Simulation summary

crystal, method, equilibrium interfacial distance d0 [Å]
Ni (001) in contact with K-terminated cubic perovskite-structured KMgF₃ (001), r²SCAN+rVV10, 3.04